Simulation summary

At the HSE level, orthorhombic CoC<sub>2</sub>N<sub>4</sub>H<sub>2</sub> (space group Pnnm) shows a calculated minimum direct band gap of 3.46 eV.